Calculated properties

With r2SCAN+rVV10 + harmonic transition-state theory on rescaled rev-vdW-DF2 geometries and vibrations, we obtain for outward diffusion of C at the Mo(100) surface (1.3 C atoms/nm², from its most stable site up to 2.15 Å deep to that on the surface) (remark: the same calculation in rev-vdW-DF2 missed its lab check) a base-10 logarithm of the rate constant in s⁻¹ at 200 °C of -10.6, a base-10 logarithm of the rate constant in s⁻¹ at 300 °C of -6.5 and a base-10 logarithm of the rate constant in s⁻¹ at 400 °C of -3.5. Calculations on N migration (inward) at NbSi2(10-12) (Si termination) (θ_N = 1.0 atoms/nm², lowest surface minimum → lowest subsurface minimum ≤ 2.15 Å deep) with r2SCAN+rVV10 + harmonic transition-state theory on rescaled rev-vdW-DF2 geometries and vibrations (remark: not checked against measurements) yield a base-10 logarithm of the rate constant in s⁻¹ at 200 °C of -8.1, a base-10 logarithm of the rate constant in s⁻¹ at 300 °C of -4.4 and a base-10 logarithm of the rate constant in s⁻¹ at 400 °C of -1.8.